DFT results

We ran PET-MAD-S 1.6 (machine-learned potential) on La4NbAs2Te (P2/m) and found that its formation energy is -0.95 eV per atom.
We ran vdW-DF-C09 on TaP₂ (tantalum diphosphide) (P6/mmm, #191) and found that its formation energy is 0.17 eV per atom.